compound, symmetry, system, method, centre-to-centre vertical distance between the film's highest and lowest atoms other than hydrogen [Å], minimum interatomic distance excluding H atoms [Å]
Ge, -, "(111)-oriented surface, 19.5 Å film, hydrogen-capped", LDA, 16.96, 2.426
ordered Ge₀.₇₅Si₀.₂₅, No. 186, "(101̄0)-oriented surface, 7.0 Å film, hydrogen-capped", PBE, 5.732, 2.417
SnSi₂Ge₃, No. 156, "(112̄0)-oriented surface, 6.1 Å film, hydrogen-capped", PBEsol, 4.245, 2.393
diamond cubic Sn, -, "(110)-oriented surface, 18.8 Å film, hydrogen-capped", PBE, 16.34, 2.852
ordered Sn₀.₅Ge₀.₅, No. 156, "(112̄0)-oriented surface, 6.5 Å film, hydrogen-capped", PBEsol, 4.638, 2.462
Ge₅Si, No. 44, "(010)-oriented surface, 18.1 Å film, hydrogen-capped", PBE, 16.05, 2.418
zinc-blende Si₀.₅Ge₀.₅, No. 216, "(110)-oriented surface, 9.9 Å film, hydrogen-capped", PBE, 7.867, 2.409
ordered Si₀.₅Sn₀.₅, No. 186, "(101̄0)-oriented surface, 7.3 Å film, hydrogen-capped", r²SCAN, 4.814, 2.588
ordered Si₀.₅Ge₀.₂₅Sn₀.₂₅, No. 160, "(112̄0)-oriented surface, 4.1 Å film, hydrogen-capped", PBEsol, 2.117, 2.390
hexagonal diamond (C), -, "(0001)-oriented surface, 6.2 Å film, hydrogen-capped", r²SCAN, 4.648, 1.527
Ge3Sn, P3m1, "(11-20) surface, 4.2 Å film, hydrogen-capped", r²SCAN, 2.151, 2.427
Si, -, "(111)-oriented surface, 9.4 Å film, hydrogen-capped", PBEsol, 7.003, 2.345
ordered Ge₀.₂₅Si₀.₇₅, No. 44, "(010)-oriented surface, 6.4 Å film, hydrogen-capped", PBEsol, 3.946, 2.338
SnGe₂ (tin germanide), No. 156, "(112̄0)-oriented surface, 8.5 Å film, hydrogen-capped", PBEsol, 6.452, 2.439
ordered Sn₀.₂₅Si₀.₂₅Ge₀.₅, No. 31, "(100)-oriented surface, 6.2 Å film, hydrogen-capped", PBEsol, 4.196, 2.383
beta-SiC, -, "(110)-oriented surface, 20.1 Å film, hydrogen-capped", PBE, 18.59, 1.879
zinc-blende SnC, F-43m, "(110) surface, 9.0 Å film, hydrogen-capped", PBE, 7.165, 2.174
Si₃GeSn₂, No. 44, "(100)-oriented surface, 8.2 Å film, hydrogen-capped", PBEsol, 6.410, 2.341
SnSi₅ (tin silicide), No. 156, "(112̄0)-oriented surface, 6.0 Å film, hydrogen-capped", r²SCAN, 4.270, 2.342
GeSi2, Imm2, "(010) surface, 5.9 Å film, hydrogen-capped", PBE, 3.860, 2.360
Ge2Si, C2/m, "(100) surface, 11.9 Å film, hydrogen-capped", r²SCAN, 9.852, 2.349
GeSi₅, No. 44, "(100)-oriented surface, 3.9 Å film, hydrogen-capped", PBEsol, 1.934, 2.342